* Na2Si3O7·H2O [No. 14]: DD-r2SCANH calculated energy band gap 9.28 eV
* GaSe4Cl3 [P1]: r2SCAN+D4 calculated smallest direct gap 2.11 eV